DFT results

r²SCAN+rVV10 gives the ligand transfer F* + AlCl(CH3)2 → CH3* + AlFCl(CH3), which hands CH3 to a top Ga atom (originally bonded to 3 N and 3 F) on GaN (0001) slab carrying 0.75 F per top Ga (surface area of 1.40 nm² per cell) (remark: this method missed its lab check on barriers; a barrierless path may exist; a bond has opened before the start, over an unknown barrier; other bonds change too; the polar slab has an unscreened field) an activation barrier (from the adsorbed state) of 0.21 eV and an overall barrier (largest rise from any state to a later one, desorption included) of 3.65 eV.
RPBE//r²SCAN+rVV10 gives the reaction O-GaEt2* + N2O → O-GaEt(OEt)* + N2 (oxidant's insertion; following O-H* + GaEt3 → O-GaEt2* + C2H6; the grafted Ga is bonded to one O and one OH of the surface) on hydroxylated beta-Ga2O3 (010) surface with 5.8 terminal and 5.8 bridging OH groups per square nanometre (A = 1.37 nm² per surface cell) (remark: not checked against measurements) an activation barrier (from the adsorbed state) of 1.86 eV, a transition-state energy (relative to the separated reactants) of 2.16 eV, a reverse barrier (from the adsorbed products) of 4.84 eV and an overall barrier (largest rise from any state to a later one, desorption included) of 2.16 eV.
r²SCAN+rVV10 gives the etch step (*O)3Si(OH) + HF(g) + NH3(g) → (*O)3SiF + H2O(g) + NH3(g) (HF replacing OH, with NH3 as the proton's relay) on SiO2 (amorphous, free surface OH: 1.4 nm⁻²) (Si center with Si-O distances of 1.62, 1.63, 1.65 and 1.66 Å before reaction, 1.62 Å bond cleaved, 1.45 nm² simulation cell) (remark: this method missed its lab check on barriers; a lower path may exist; one patch of a glass that a learned potential made; one site of one small amorphous model; the surface is metastable, as it has a lower form) an activation barrier (from the adsorbed state) of 0.65 eV, a transition-state energy (relative to the separated reactants) of -0.86 eV, a reverse barrier (from an intermediate) of 0.51 eV and an overall barrier (largest rise from any state to a later one, desorption included) of 1.12 eV.
r²SCAN+rVV10 gives the ligand transfer O* + TiF4 → O-TiF3* + F*, which hands F to a top Al atom (originally bonded to 3 O) on bare (0001) face of alpha-phase Al2O3 (surface area of 1.37 nm² per cell) (remark: not checked against measurements; a higher saddle may lie on the way) an activation barrier (from the adsorbed state) of 0.14 eV, a transition-state energy (relative to the separated reactants) of -4.42 eV and a reverse barrier of 0.12 eV.
HSE06-D3(BJ)//r²SCAN+rVV10 gives the reaction Si-H* + Ni(acac)2 → Si-Ni(acac)* + Hacac (ligand exchange on a hydrogen-ended surface) on Si(100)-(2×1), with one H on each dimer atom (1.18 nm² cell) (remark: not checked against measurements; a structure isn't fully relaxed; crowded by its periodic images; its electronic state is in doubt) an activation barrier (from the adsorbed state) of 1.42 eV, a transition-state energy (relative to the separated reactants) of 0.58 eV and a reverse barrier (from the adsorbed products) of 0.59 eV.
HSE06-D3(BJ)//r²SCAN+rVV10 gives the reaction Bi (adatom) + Si (top layer) → Bi (top layer) + Si (adatom) (an adatom's exchange into the top layer) on clean Si(001)-2×1, strained by −3.0% in its plane (2.22 nm² cell) (remark: not checked against measurements) an activation barrier of 1.09 eV and a reverse barrier of 1.10 eV.
RPBE//r²SCAN+rVV10 predicts that the reaction Si2H6(g) + Cl* → SiH3* + SiH3Cl(g) (exchange with a surface group; the two bonds swap partners) at a surface Ge atom on Cl-terminated Ge(001)-(2×1) (A = 2.56 nm² per surface cell) (remark: not checked against measurements) has an activation barrier (from the adsorbed state) of 2.63 eV, a transition-state energy (relative to the separated reactants) of 2.79 eV, a reverse barrier (from the adsorbed products) of 2.40 eV and an overall barrier (largest rise from any state to a later one, desorption included) of 2.79 eV.
HSE06-D3(BJ)//r²SCAN+rVV10 predicts that the reaction Sb(CH3)3(g) → Sb(CH3)2* + CH3* (dissociative adsorption) at two atoms of one trimer (bare As and bare As) on (2×2) reconstruction of clean InAs(111)B (A = 1.92 nm² per surface cell) (remark: r2SCAN+rVV10 missed its lab check on barriers) has an activation barrier (from the adsorbed state) of 2.62 eV, a transition-state energy (relative to the separated reactants) of 1.75 eV and an overall barrier (largest rise from any state to a later one) of 2.62 eV.